Compound, Symmetry, Functional, Result
CaMgNi3B, "P6/mmm, #191", r2SCAN, calculated bandgap 0.00 eV
RbTl2PuF6, "P2_1/c, #14", HSE06, calculated bandgap 2.82 eV
C28H28Cl2Sn2, "P-1, #2", r2SCAN+rVV10, E_form -0.04 eV/atom
Gd2Mo3O12, "P-42_1m, #113", r2SCAN, bulk modulus B 62 GPa
RaPb3Se4, "Cmmm, #65", r2SCAN+rVV10, nearest-neighbour bond length d(Pb–Se) 3.06 Å; nearest-neighbour bond length d(Ra–Se) 3.25 Å
Ba2Ir2InSn3, "Cm, #8", r2SCAN, mean Bader effective charge QB of Ba 1.24 e; mean Bader effective charge QB of Ir -1.42 e; mean Bader effective charge QB of In 0.12 e; mean Bader effective charge QB of Sn 0.08 e
Ti5GaAs2, I4/mcm, r2SCAN, "spectral width of the indefinite-permittivity range 0.00 eV; mean ε2 over 800–2500 nm (interband only, no Drude term) 39"
Sc2NiPt, "P4/mmm, #123", r2SCAN, scandium 3d density of states at the Fermi energy per eV per scandium atom 0.52; nickel 3d density of states at the Fermi energy per eV per nickel atom 0.49; platinum 5d density of states at the Fermi energy per eV per platinum atom 0.22